Computed values

We ran r²SCAN+U on KW3Cl9 [P-31m] and found that its mean Bader charge (K) is 0.90 e, its mean Bader charge (W) is 1.48 e and its mean Bader charge (Cl) is -0.59 e.
When Remeika phase Nd3Rh4Sn13 is calculated with DFT (r2SCAN), the mean Bader charge (Nd) is 1.50 e, the mean Bader charge (Rh) is -1.03 e and the mean Bader charge (Sn) is -0.03 e.